First-principles data

harmonic transition-state theory on rev-vdW-DF2 gives *C2H4 + *O → *CH2CH + *OH on Mo(321) (remark: this method missed its lab check on barriers) a log10 of the forward rate constant in s⁻¹ at 200 °C, per site at unit coverages of 0.6, a log10 of the forward rate constant in s⁻¹ at 300 °C, per site at unit coverages of 2.8, a log10 of the forward rate constant in s⁻¹ at 400 °C, per site at unit coverages of 4.3 and a log10 of the reverse rate constant in s⁻¹ at 300 °C, per site at unit coverages of 4.8.
harmonic transition-state theory on rev-vdW-DF2 predicts that CCHCHC* dissociation into CHCHC* and C* on Ru(0001) (remark: this method missed its lab check on barriers) has a log10(kf/s⁻¹) at 200 °C of -0.4, a log10(kf/s⁻¹) at 300 °C of 1.9, a log10(kf/s⁻¹) at 400 °C of 3.6 and a log10 of the reverse rate constant in s⁻¹ at 300 °C, per site at unit coverages of 3.9.
harmonic transition-state theory on rev-vdW-DF2 predicts that the step from cyclo[CH2CH2CHCHCH2CHCHCH]* and O* (initial state) to cyclo[CH2CHCHCHCH2CHCHCH]* and OH* (final state) on the Rh(111) facet (remark: this method missed its lab check on barriers; a lower path, on which other bonds change too, may exist) has a log10 of the forward rate constant in s⁻¹ at 200 °C, per site at unit coverages of 1.6, a log10 of the forward rate constant in s⁻¹ at 300 °C, per site at unit coverages of 3.6, a log10 of the forward rate constant in s⁻¹ at 400 °C, per site at unit coverages of 5.0 and a log10 of the reverse rate constant in s⁻¹ at 300 °C, per site at unit coverages of 1.9.
harmonic transition-state theory on rev-vdW-DF2 predicts that hfac* + NH3* → Hhfac* + NH2* on Ir(211) (Hhfac: hexafluoroacetylacetone (enol), hfac: hexafluoroacetylacetonate) (remark: this method missed its lab check on barriers; a lower minimum lies just before the saddle) has a log10 of the forward rate constant in s⁻¹ at 200 °C, per site at unit coverages of 0.6, a log10 of the forward rate constant in s⁻¹ at 300 °C, per site at unit coverages of 2.7 and a log10 of the forward rate constant in s⁻¹ at 400 °C, per site at unit coverages of 4.1.